We ran dielectric-dependent PBE0 on amorphous Sr₀.₈In₀.₂O₁.₁/4H-SiC (remark: a learned potential made the glass) and found that its calculated dielectric film band gap (E_g) is 4.165 eV. We ran dielectric-dependent PBE0 on amorphous Ga₀.₆Al₀.₄O₁.₅/1L-MoTe₂ (remark: a learned potential made the glass; this method failed its lab check) and found that its calculated dielectric film band gap (E_g) is 5.384 eV. When amorphous Y₀.₆Hf₀.₄O₁.₇/Ge is calculated with dielectric-dependent PBE0 (remark: a learned potential made the glass; this method failed its lab check), the calculated dielectric film band gap (E_g) is 5.996 eV. When amorphous Ba2Sc2O5 on GaN is calculated with dielectric-dependent PBE0 (remark: a learned potential made the glass), the calculated dielectric film band gap (E_g) is 4.738 eV. When amorphous Si0.6Nb0.4O1.6N0.4 on GaN is calculated with dielectric-dependent PBE0 (remark: a learned potential made the glass), the calculated dielectric film band gap (E_g) is 5.195 eV. When amorphous TiO₁.₂₂N₀.₅₂/GaN is calculated with dielectric-dependent PBE0 (remark: a learned potential made the glass), the calculated dielectric film band gap (E_g) is 3.086 eV. We ran dielectric-dependent PBE0 on amorphous Ta₀.₇Ca₀.₃O₂.₀₅/4H-SiC (remark: a learned potential made the glass) and found that its calculated dielectric film band gap (E_g) is 6.021 eV. When amorphous Ca₀.₆Ti₀.₄O₁.₄/GaN is calculated with dielectric-dependent PBE0 (remark: a learned potential made the glass), the calculated dielectric film band gap (E_g) is 5.958 eV.